| crystal | case | theory | remark | shift of the vacuum level from the unmodified surface (against the potential deep in the slab) [eV] |
|---|---|---|---|---|
| F-containing a-HfO2 after O → 2 F exchange at 2.5 O/nm² (rearranged structure) | 1.20 nm² supercell | HSE06//r2SCAN+rVV10 | a rebuilt layer, which a real surface needn't reach; one patch of a glass that a learned potential made; the slab may be too thin | 0.47 |
| F-containing amorphous Al2O3 (restructured, HF uptake of 0.9 molecules nm⁻²) | 1.11 nm² supercell | RPBE//r2SCAN+rVV10 | a rebuilt layer, which a real surface needn't reach; one patch of a glass that a learned potential made | 0.04 |
| (010)-oriented β-Ga2O3 with a hydroxylated surface (5.8 terminal and 5.8 bridging OH/nm² before exchange) on which chlorine has displaced 5.8 OH/nm² | 1.37 nm² supercell | HSE06//r2SCAN+rVV10 | - | 1.36 |
| H-adsorbed Si(111) (θ = 10.4 H/nm², clean starting surface: 2×2 with adatoms and rest atoms) | 1.53 nm² supercell | r2SCAN+rVV10 | a rebuilt layer, which a real surface needn't reach; this method missed its lab check on level shifts | -0.26 |